{"compound": "yttrium indium sulfide Y4InS2", "space_group": "Cmcm", "system": "(001) slab, YIn-terminated, with Y beneath", "method": "r²SCAN+rVV10", "WF [eV]": 3.5}
{"compound": "Cu3Au-type Mn3Ge", "system": "dilute solid solution of silver", "method": "r²SCAN", "remark": "it replaces Mn", "E_sol at the solubility limit [eV]": 0.84, "volume change ΔV [Å³ per solute atom]": 10.2}
{"compound": "Sc2Te1.875Se1.125", "space_group": "Fddd", "system": "random alloy", "method": "r²SCAN+rVV10", "enthalpy of formation [eV atom⁻¹]": -1.6}
{"compound": "GdVxCr1−xO3 (x = 0.75)", "space_group": "Pnma", "system": "random-alloy phase", "method": "HSE06", "computed E_gap [eV]": 2.4}
{"compound": "CePt4In", "space_group": "F-43m", "system": "(111) surface, ending in half a plane of In over Pt and, on the other side, ending in half a plane of In over 3 Pt", "method": "r²SCAN", "mean surface excess energy per unit area [J m-2]": 1.44, "mean direction-averaged surface stress (tensile positive) [N/m]": 1.8}
{"compound": "tetragonal strontium molybdate(VI)", "system": "Li_Sr center, Δμ at the growth limit of lowest defect ΔHf", "method": "r²SCAN with HSE06 band edges", "formation energy (EF = Eg/2) [eV]": 0.93}
{"compound": "aluminium nitride", "system": "Ge_Al–Li_Al pair", "method": "HSE06", "(1+/0) defect level above the top of the valence band [eV]": 0.65, "(1+/0) defect level below the bottom of the conduction band [eV]": 4.95, "(0/1−) defect level above the top of the valence band [eV]": 1.35, "(0/1−) defect level below the bottom of the conduction band [eV]": 4.25}
{"compound": "double perovskite strontium nickel tungstate", "space_group": "I4/m", "system": "(001) slab, Sr2O2-terminated, with NiWO4 beneath, from the bulk band edges", "method": "r²SCAN+U", "ionisation energy [eV]": 4.4}
{"compound": "LiHo3Ge2O8F2", "space_group": "C2/c", "system": "self-trapped hole (STH)", "method": "r²SCAN", "polaron self-trapping energy [eV]": 0.96, "height of the level above the top of the valence band [eV]": 2.78, "energy cost of the lattice distortion [eV]": 1.82}
{"compound": "barium tin oxide Ba3Sn2O7", "space_group": "I4/mmm", "system": "(112) slab, terminated by Ba (out of BaO), with O (out of BaO) and 2 O beneath", "method": "r²SCAN", "outward shift δz of outer Ba atoms with respect to mid-slab [Å]": -0.23}
{"compound": "Ba-Ni-Ir compound Ba2Ni2Ir", "space_group": "R-3m", "method": "r²SCAN+rVV10", "computed electronic band gap Eg with SOC included [eV]": 0.00}
{"compound": "ordered zinc blende InGaAs2", "system": "K_i migration, 1+ charge state", "method": "RPA+ on HSE06's orbitals", "remark": "The program warned of gap_may_close", "energy barrier for migration in three dimensions [eV]": 1.02}
{"compound": "potassium lithium indium arsenide K2LiInAs2", "space_group": "Cmce", "system": "C_As center, Wyckoff 8e, x = 0.25, y = 0.4, z = 0.25", "method": "r²SCAN+rVV10 with HSE06 band edges", "zero-phonon line for electron capture in charge state 0 [eV]": 0.72, "relaxation energy for electron capture in charge state 0 [eV]": 0.28, "average phonon energy for electron capture in charge state 0 [meV]": 29, "lower bound on the HR factor for electron capture at charge 0": 9.5, "classical nonradiative multiphonon (NMP) barrier for electron capture in charge state 0 [eV]": 0.18, "Eem (radiative e⁻ capture, initial charge 0) [eV]": 0.44}
{"compound": "sodium magnesium nickel hydride Na2Mg2NiH6", "space_group": "Pnma", "system": "(101) slab, Na-terminated, with NaH2 beneath, from the bulk band edges", "method": "r²SCAN", "electron affinity [eV]": 0.9}
{"compound": "Sr2FeO3Br", "space_group": "P4/nmm", "system": "(001) slab, Br-terminated, with Sr beneath, from the bulk band edges", "method": "HSE06", "electron affinity [eV]": 3.3}
{"compound": "Ga2SbAs", "space_group": "I-42d", "system": "Cr_Ga center", "method": "r²SCAN+rVV10 with HSE06 band edges", "(0/1−) defect level above the top of the valence band [eV]": 0.56, "(0/1−) defect level below the bottom of the conduction band [eV]": 0.51}
{"compound": "yttrium platinum selenide Y7Pt2Se2", "space_group": "Imm2", "system": "(100) slab, Y7Pt2Se2-terminated, with Y7Pt2Se2 beneath", "method": "r²SCAN", "WF [eV]": 3.1}
{"compound": "15R-carborundum", "system": "Va_Si center, 3a (0, 0, 0.27)", "method": "r²SCAN with HSE06 band edges", "full width at half maximum of the emission band at 300 K for electron capture at charge +2 [eV]": 0.44}
{"compound": "lead zirconate titanate 50/50", "space_group": "P4mm", "system": "Va_Ti center", "method": "r²SCAN with HSE06 band edges", "remark": "further charges may be stable", "unpaired electron number in the q = +4 state": 0.00, "unpaired electron number in the q = +1 state": 1, "unpaired electron number in the q = 0 state": 0.00, "unpaired electron number in the q = -4 state": 0.00}
{"compound": "copper indium gallium selenide Cu2InGaSe4", "space_group": "I-4", "system": "(102) slab, terminated by a half-occupied layer of Se, with Se beneath and, on the other side, terminated by a half-occupied layer of Se, with Cu2InGaSe2 beneath", "method": "r²SCAN", "mean surface excess energy per unit area [J m-2]": 0.54, "mean direction-averaged surface stress (tensile positive) [N/m]": 0.6}
{"compound": "ZnxPd1−xS (x = 0.733)", "space_group": "F-43m", "system": "random-alloy phase", "method": "r²SCAN", "average Zn–S nearest-neighbor distance [Å]": 2.33, "average Pd–S nearest-neighbor distance [Å]": 2.39}
{"compound": "AgMo6S8 Chevrel phase", "system": "(11-20) slab, S-terminated, with MoS beneath", "method": "r²SCAN", "WF [eV]": 5.4}
{"compound": "magnesium cadmium selenide Mg3CdSe4", "space_group": "P-43m", "system": "(210) slab, terminated by a half-occupied layer of Mg, with 2 Se beneath", "method": "r²SCAN+rVV10", "occupied surface-state energy referenced to the valence band top [eV]": 0.45, "half the trace of the surface stress tensor (tensile positive) [N/m]": 0.4}
{"compound": "magnesium orthotellurate", "space_group": "R-3", "system": "Va_Mg center", "method": "r²SCAN with HSE06 band edges", "unpaired electron number in the q = -1 state": 1, "unpaired electron number in the q = -2 state": 0.00}
{"compound": "normal spinel Mg2TiO4", "space_group": "Fd-3m", "system": "(110) surface, ending in half a plane of MgO2 over MgTiO2", "method": "r²SCAN", "outward shift δz of outer Mg atoms with respect to mid-slab [Å]": -0.23}
{"compound": "α-phosphorus(V) nitride", "space_group": "C2/c", "system": "(100) slab, PN2-terminated, with PN, PN2 and N beneath", "method": "r²SCAN", "outward shift δz of outer P atoms with respect to mid-slab [Å]": -0.41}
{"compound": "alpha-diboron trioxide", "system": "(01-11) slab, BO2-terminated, with O beneath", "observed": "B2O3 (phase not stated): mean surface energy = 0.096 J/m² (solid)", "method": "r²SCAN", "surface energy γ [J m-2]": 0.4}
{"compound": "titanium(IV) selenide", "space_group": "R-3m", "method": "r²SCAN+rVV10", "monolayer WF [eV]": 5.46, "layer thickness between outermost atomic planes [Å]": 3.04, "layer strain upon isolation from the bulk [%]": 0.0, "centre-to-centre layer separation in the crystal [Å]": 6.28, "shortest interatomic distance between layers [Å]": 3.82}
{"compound": "Zn2Sn2SbP3", "space_group": "C2", "system": "(001) slab, terminated by a half-occupied layer of Sb, with Zn beneath, from the bulk band edges", "method": "r²SCAN+rVV10", "ionisation energy [eV]": 4.5}
{"compound": "Ag2Te4O11", "space_group": "P-1", "system": "(100) surface, ending in O (out of AgTeO4) over half a plane of Ag2Te2, O, O, AgTeO3 (out of AgTeO4) and 3 O, from the bulk band edges", "method": "HSE06", "electron affinity [eV]": 4.1}
{"compound": "Ba3BiO6", "space_group": "P21/c", "system": "(001) surface, ending in O over O and 2 Ba", "method": "r²SCAN", "WF [eV]": 4.0}
{"compound": "beta-iron(II) sulphate", "system": "(011) slab, terminated by a half-occupied layer of FeO2, with O beneath, from the bulk band edges", "method": "r²SCAN+U", "ionisation energy [eV]": 7.2}